VPt2SSe5 in #156 was studied in rVV10+SOC, where its computed band gap Eg equals 0.00 eV.

Within DFT (r2SCAN), FrKGaAgCl6 in #216 (in the FrKScAgCl6 lattice) is found to have a computed band gap Eg of 1.56 eV.